Computed values

We ran DFT-LDA on the Pt_Sn defect in stannite SnCdCu2S4 (1 of 5 replaced) (remark: doubtful: it includes the strain energy of another functional's geometry) and found that its substitution energy is 1.70 eV.
We ran HSE on the Ca_Sr defect (next to 1 Au and 2 Pd) in tetragonal AuPd5Sr8 (I-4, No. 82) (1 of 16 replaced) and found that its substitution energy is -0.04 eV.